Hf3MoC4 [P-1], N substituting for C (next to 5 Hf and 1 Mo), 1 in 16
functional: DFT-PBEsol
density of electronic states g(E) within roughly 0.4 eV on either side of the Fermi level: 0.320 states/eV per atom

Ag2Cu7(11-20) surface [R-3, rhombohedral], 6.8-Å-thick slab
functional: DFT-HSE06
remark: doubtful: the k-mesh, or the interpolation on it, may be too coarse
WF: 4.3 eV

Al2PBi [I-42d, tetragonal]
functional: DFT-PBEsol
remark: doubtful
mean electronic dielectric constant ε∞: 12.66
directionally averaged long-wavelength refractive index: 3.558

monoclinic As2Te3
functional: r2SCAN+D3(BJ)
calculated largest energy gap near the Fermi level: 0.579 eV
calculated ε(lowest unoccupied) − ε(highest occupied): 0.579 eV
experimental value: band gap 1.0 eV (298 K)

Zn7S5Te2 [Cm, monoclinic], neutral sulfur self-interstitial (S_i), relative to the pure elements, supercell of 28 atoms
functional: DFT-HSE06
remark: doubtful: it includes the strain energy of another functional's geometry
energy of formation: 2.0 eV

V3Te2 [I4/mmm, tetragonal], 2D form, layer count 3
functional: PBEsol+DMFT
calculated E_gap: 0.0 eV

WP2(100) surface [Cmc21, orthorhombic], 9.5-Å-thick slab
functional: GAM
density of electronic states g(E) within roughly 0.2 eV on either side of the Fermi level: 0.603 states/eV per atom

HfZrAg [P4/nmm, tetragonal], neutral zirconium vacancy (V_Zr), relative to the pure elements, supercell of 24 atoms
functional: DFT-HSE06
remark: doubtful: it includes the strain energy of another functional's geometry
energy of formation: 2.6 eV

thortveitite-type In2Ge2O7 [C2/m], W substituting for In, 1 in 6
functional: DFT-r2SCAN
total magnetic moment per cell: 2.926 Bohr magnetons

In3Ga3As2Sb4 [Pmm2, orthorhombic], aluminum substitutional on gallium (Al_Ga) (site 1 of 3), sublattice concentration 1/6
functional: PBEsol+D3(BJ)
remark: doubtful: it includes the strain energy of another functional's geometry
energy of substitution: 0.0 eV

LaYBi2 [R-3m, rhombohedral]
functional: DFT (LDA)
elastic Debye temperature θD: 207.6 K

Sr2CeO4 [Pbam], (100) surface, 9.1 Å film
functional: DFT-r2SCAN
E_surf: 1.2 J/m²

Mo2Ru4CuAl [R-3m], (11-20) surface, 4.3 Å film
functional: DFT-r2SCAN
WF: 4.9 eV

In2BSb3 [I-4m2, tetragonal], selenium substitutional on antimony (Se_Sb) (next to 2 B), sublattice concentration 1/15
functional: HISS
remark: doubtful: a missing or small moment may come from starting with too little spin, or none
density of electronic states g(E) within roughly 0.4 eV on either side of the Fermi level: 0.116 states/eV per atom

CoAg2Cu2(001) surface [I4/mmm, tetragonal], 9.0-Å-thick slab
functional: DFT-PBEsol
E_surf: 1.1 J/m²

Ti2WIn [P4/mmm, tetragonal], neutral indium vacancy (V_In), relative to the pure elements, supercell of 32 atoms
functional: DFT-r2SCAN
energy of formation: 2.7 eV